gaseous SiMe(OEt)3⁺, doublet, cation of: triethoxy(methyl)silane by ωB97X-D3(BJ) -> distance from the silicon centre to a ligand carbon atom 1.821 Å, shortest central atom–ligand distance d(Si–O) 1.606 Å, maximum Si–O distance (central atom to ligand) 1.794 Å, minimum C-Si-O angle 106 degrees, max. bond angle C-Si-O 119 degrees, θ_min(O–Si–O) 97 degrees
the gas-phase silylation SiCl(CH3)3 + Si2H6 → CH3SiCl(CH3)SiH3 + SiH3CH3 by ωB97X-D3(BJ) -> bond length r(Si–C) (reactant 1, reacting bond) 1.86 Å, Mayer's bond order for the reacting silicon-carbon bond in the first-listed reactant 1.15, Hirshfeld stockholder charge of the first reactant's silicon atom 0.39 e, Si–Si distance of the second reactant's reacting bond 2.33 Å, Si–Si Mayer BO (reacting bond of reactant 2) 0.95, Hirshfeld atomic charge of Si at the reaction center in reactant 2 0.2 e
gaseous Si(nBu)(OMe)3 by PBE0-D3(BJ) -> d(Si-C), centre to ligand 1.853 Å, r_min(Si–O), centre to ligand 1.632 Å, longest Si-O bond length, centre to ligand 1.644 Å, intrinsic atomic orbital partial charge on the central silicon 1.69 e, q_Bader(Si), central atom 3.17 e
second transition state in the aqueous cleavage of the Si-C bond of Si(OH)3-CH2NH2 (a cluster model of a low-k film, as made or after a plasma) by water, 3 further explicit waters, in pure water, associative path; at this point: Si-C breaks and H transfer by B3LYP-D4/C-PCM -> distance between the central Si and the leaving C 2.742 Å, abs(ν_imag) 294 1/cm